Simulation summary

compound; system; functional; remark; result
amorphous silicon nitride with 20 at.% incorporated H (SiN:H, simulated as Si44N62H26); reaction Si-H + NH3 → Si-NH2 + H2 of one molecule with one Si-H bond, one 1.49 Å bond chosen for a low-energy final state, first coordination shell 1 H + 3 N around the attacked Si and 1 Si around the leaving H; r2SCAN+rVV10; the glass is a bond-switching model; "computed zone-center band gap of the bare supercell before adding the molecule 3.54 eV; computed Γ-point band gap of the supercell in the pre-reaction complex 3.54 eV; computed zone-center band gap of the transition-state supercell 3.50 eV; computed Γ–Γ gap of the periodic cell in the product configuration 3.65 eV"
amorphous In-Ga-Zn oxide (In:Ga:Zn = 1:1:4); Zn atom (bonded to 4 O at 1.94 to 2.08 Å), defect-free, quenched sample 4; r2SCAN; "such values missed their lab check; a learned potential made the glass"; "⁶⁷Zn NQCC (C_Q) -13.2 MHz; quadrupolar asymmetry 0.69"
(001)Si/SiO2 structure; "O atom (bonded to 2 Si at 1.63 Å with an angle of 127°; 2.7 Å from the defect's centre; 2.9 Å into the amorphous SiO2 from the interface) at a Si dangling bond (backed by three Si, a model of the Pb1 centre) with added OH (charge 0; 0.5 Å into the amorphous SiO2 from the interface) in a stack"; r2SCAN ΔSCF on HSE06 geometries; "atoms' shifts narrowly missed their lab check; one small model of the interface"; defect-induced shift in the O 1s binding energy of the same atom 0.29 eV
an isolated pair of neutral Ni and Pd atoms; lowest electronic state found, relative to the separate atoms; scalar-relativistic CCSD(T); not checked against measurements; "interaction energy ΔE_int at 1.3 Å 29.45 eV; interaction energy ΔE_int at 1.4 Å 17.64 eV; interaction energy ΔE_int at 1.5 Å 10.23 eV; interaction energy ΔE_int at 1.6 Å 5.460 eV; interaction energy ΔE_int at 1.8 Å 0.572 eV; interaction energy ΔE_int at 2 Å -1.087 eV"